formula, symmetry, system, functional, remark, energy difference ΔE with respect to the C2 arrangement having 50% dissimilar-atom pairs [meV per atom]
Cu2B2S3Se, P1, -, HSE06, -, 3.200
Hg2Ge2PAs3, C2, ordered C2 structure with 42% unlike-atom pairs, mBEEF, doubtful: it includes the strain energy of another functional's geometry, 3.448
Cu2B2SSe3, Pc, -, HSE06, -, 3.901
Ag2B2SSe3, P1, ordered P1 structure with 50% unlike-atom pairs, r2SCAN, -, 1.717